DFT results

- 4H-SiC, Ca replacing Si, 1×10²⁰ cm⁻³ defects of charge -2 on quasi-cubic Si sites of the 4H lattice, ignoring scattering by free carriers: PBEsol (partly with r2SCAN force constants) + T-matrix and Boltzmann transport (remark: the same calculation in r2SCAN missed its lab check on dopants that give free carriers; the defect's scattering is probably a little low; from a small supercell, whose images affect the defect strongly) lattice thermal conductivity perpendicular to the c axis at 300 K 181 W m⁻¹ K⁻¹, κL ∥ c at 300 K 157 W m⁻¹ K⁻¹
- cubic BAs (F-43m), H replacing As, q = -1, spin 1/2, with off-center relaxation of H, phonon-electron scattering omitted: HSE06 (partly with r2SCAN force constants) + T-matrix and Boltzmann transport (remark: the same calculation in r2SCAN missed its lab check on dopants that give free carriers; leaves out scattering by the defect's spin or reorientation) κ_lat(300 K) at a defect concentration of 1×10¹⁷ cm⁻³ 1570 W m⁻¹ K⁻¹, κ_lat(300 K) at a defect concentration of 1×10¹⁸ cm⁻³ 1190 W m⁻¹ K⁻¹, phononic thermal conductivity at 300 K with 1 × 10¹⁹ defects per cubic centimetre 417 W m⁻¹ K⁻¹, phononic thermal conductivity at 300 K with 1 × 10²⁰ defects per cubic centimeter 108 W m⁻¹ K⁻¹
- Ga1 In1 O4 Zn1 (R3m), P replacing O, ordered crystal model, O site in a 3 Ga/1 Zn coordination shell, off-centre relaxation of P, defect charge q = +1, N_def = 1×10^20 cm^-3, phonon-electron scattering omitted: r2SCAN + T-matrix and Boltzmann transport (remark: this method missed its lab check on dopants that give free carriers; the defect's scattering is probably a little low; the real, disordered material conducts heat much less well) lattice thermal conductivity perpendicular to the c axis at 300 K 20.0 W m⁻¹ K⁻¹, κL ∥ c at 300 K 16.3 W m⁻¹ K⁻¹
- w-AlN, As replacing N, charge state 0, orientational average: r2SCAN + T-matrix and Boltzmann transport (remark: this method missed its lab check) κ_lat(300 K) at a defect concentration of 1×10¹⁷ cm⁻³ 343 W m⁻¹ K⁻¹, κ_lat(300 K) at a defect concentration of 1×10¹⁸ cm⁻³ 330 W m⁻¹ K⁻¹, phononic thermal conductivity at 300 K with 1 × 10¹⁹ defects per cubic centimetre 266 W m⁻¹ K⁻¹, phononic thermal conductivity at 300 K with 1 × 10²⁰ defects per cubic centimeter 135 W m⁻¹ K⁻¹, lattice thermal conductivity at 300 K for a defect concentration of 1 × 10²¹ cm⁻³ 44.2 W m⁻¹ K⁻¹
- wurtzite GaN (P63mc), Sb replacing Ga, +2 charge state, 1 × 10²⁰ defects per cm³, excluding scattering by free carriers, isotropic average: HSE06 (partly with r2SCAN force constants) + T-matrix and Boltzmann transport (remark: the same calculation in r2SCAN missed its lab check on dopants that give free carriers; the defect's scattering is probably a little low) lattice thermal conductivity at 300 K with defect scattering from force-constant changes only 183 W m⁻¹ K⁻¹
- monoclinic Ga2O3, Hf replacing Ga, Ga_oct site, charge state +1, scattering by free carriers not included, isotropic average: HSE06 (partly with r2SCAN force constants) + T-matrix and Boltzmann transport (remark: the same calculation in r2SCAN missed its lab check on dopants that give free carriers; the defect's scattering is probably a little low) κ_lat(300 K) at a defect concentration of 1×10¹⁷ cm⁻³ 16.2 W m⁻¹ K⁻¹, κ_lat(300 K) at a defect concentration of 1×10¹⁸ cm⁻³ 16.2 W m⁻¹ K⁻¹, phononic thermal conductivity at 300 K with 1 × 10¹⁹ defects per cubic centimetre 15.7 W m⁻¹ K⁻¹, phononic thermal conductivity at 300 K with 1 × 10²⁰ defects per cubic centimeter 13.2 W m⁻¹ K⁻¹, lattice thermal conductivity at 300 K for a defect concentration of 1 × 10²¹ cm⁻³ 7.91 W m⁻¹ K⁻¹
- AlSb (F-43m), Be on Al's site, charge -1, no free-carrier scattering: HSE06 (partly with r2SCAN force constants) + T-matrix and Boltzmann transport (remark: the same calculation in r2SCAN missed its lab check on dopants that give free carriers; the defect's scattering is probably a little low) κ_lat(300 K) at a defect concentration of 1×10¹⁷ cm⁻³ 68.6 W m⁻¹ K⁻¹, κ_lat(300 K) at a defect concentration of 1×10¹⁸ cm⁻³ 68.2 W m⁻¹ K⁻¹, phononic thermal conductivity at 300 K with 1 × 10¹⁹ defects per cubic centimetre 65.1 W m⁻¹ K⁻¹, phononic thermal conductivity at 300 K with 1 × 10²⁰ defects per cubic centimeter 49.6 W m⁻¹ K⁻¹, lattice thermal conductivity at 300 K for a defect concentration of 1 × 10²¹ cm⁻³ 26.4 W m⁻¹ K⁻¹